Calculated properties

A sheet of GaS (uniaxial ΔL/L0 = +0.5% along the in-plane direction orthogonal to a shortest lattice vector) was studied in DFT-PBE, where its strain energy per atom equals 0.136 meV atom⁻¹ and its in-plane uniaxial stress (+ tensile, − compressive) equals 0.398 N/m.

A sheet of Ga3TeS2 (+1.5% uniaxial strain in its plane, at right angles to a shortest lattice vector) was studied in DFT-PBE, where its strain energy per atom equals 1.344 meV atom⁻¹ and its in-plane uniaxial stress (+ tensile, − compressive) equals 0.977 N/m.

Ce3ZrO8 (C2/m) (-1.5% biaxial strain in the (100) plane) was studied in PET-OMat-S (machine-learned potential), where its strain energy per atom equals 4.205 meV atom⁻¹ and its average in-plane stress (tensile positive) equals -3.506 GPa.

Ag2TaSbO6 (R-3) (sheared by +5.4% between the [1-100] and [0001] axes) was studied in PET-OMat-S (machine-learned potential), where its strain energy per atom equals 8.651 meV atom⁻¹ and its stress in shear equals 4.315 GPa.

Within DFT-PBEsol, Ga4SbAs2P (P-42m) (ε_biax = +1% in the (001) plane) is found to have a strain energy per atom of 1.576 meV atom⁻¹ and an average in-plane stress (tensile positive) of 1.021 GPa.

MnFe (Pm-3m) (under uniaxial strain of -3% in the [111] direction) was studied in MEAM (force field), where its strain energy per atom equals 9.643 meV atom⁻¹ and its uniaxial stress σ (positive in tension) equals -8.853 GPa.

Within Buckingham (force field), brookite TiO2 (ε_biax = -0.8% in the (010) plane) is found to have a strain energy per atom of 0.850 meV atom⁻¹ and an average in-plane stress (tensile positive) of -1.668 GPa.

Within DFT-PBEsol, Si3GeSn2 (Cm) (under uniaxial strain of -1.5% in the [001] direction) is found to have a strain energy per atom of 1.904 meV atom⁻¹ and a uniaxial stress σ (positive in tension) of -1.597 GPa.